{"formula": "Y2CoPt3Si4", "sg": "P-4m2", "xc": "r2SCAN meta-GGA", "magnetic moment [μB per atom]": 0.1}
{"formula": "YbI2", "sg": "Pnma", "case": "at the lattice parameters of EuI2", "xc": "DD-r²SCANH", "remark": "4f levels left out", "computed E_gap [eV]": 5.3}
{"formula": "IrPd2AgO6", "sg": "R3", "xc": "r²SCAN+rVV10", "mean atomic volume [Å³ per atom]": 12}
{"formula": "AgCuBi2O2S2", "sg": "P-4m2", "xc": "HSE06+D3(BJ)", "computed lowest direct bandgap [eV]": 1.765, "harmonic mean of the directional hole effective masses [mₑ]": 0.536, "50th-percentile optical transition energy [eV]": 5.507}
{"formula": "Y2GeCl2", "sg": "R-3m", "xc": "PET-MAD-S 1.6 (machine-learned potential)", "remark": "doubtful: it includes the strain energy of another functional's geometry", "enthalpy of formation [eV/atom]": -1.9}
{"formula": "Nb2Pd7", "sg": "C2/m", "xc": "PET-OMat-S (machine-learned potential)", "enthalpy of formation [eV/atom]": -0.2}
{"formula": "C14H8Hg2I4S6", "sg": "P-1", "case": "biaxial ε∥ = +2.25%, (001) plane", "xc": "PBEsol+D3(BJ)", "computed lowest direct bandgap [eV]": 1.979}
{"formula": "Mo3Ir2Ni", "sg": "P-6m2", "xc": "HSE06 hybrid DFT", "density of states N(E) averaged over approximately EF ± 0.2 eV [states/eV per atom]": 0.672}